Simulation summary

Hf4N5 (I4/m), P_{N} (4-fold site), 1 in 20 by r2SCAN meta-GGA -> average DOS within approximately ±0.4 eV of the Fermi level 0.186 states/eV per atom
BaMgIn3 (I4mm) by DFT (PBEsol) -> average DOS within approximately ±0.4 eV of the Fermi level 0.355 states/eV per atom